## RbTa2N3 (P-3m1)
r2SCAN results
volume per atom: 13.2 Å3/atom

## MgCdZn3Se5 (R3m)
HSE06 results
calculated Eg^dir: 2.04 eV
calculated band gap including spin-orbit coupling: 1.89 eV